Computed values

Calculations on Ru (ruthenium) with DFT-PBE yield a longitudinal acoustic velocity (v<sub>L</sub>) of 6.87 km/s, a transverse sound speed c<sub>T</sub> of 4.01 km/s and a Debye temp. of 552 K. As measured, it has a longitudinal speed of sound of 6534 m/s (hcp), a transverse speed of sound of 3740 m/s, or 3.74 km/s (hcp) and a Debye temperature of 580 K (A3).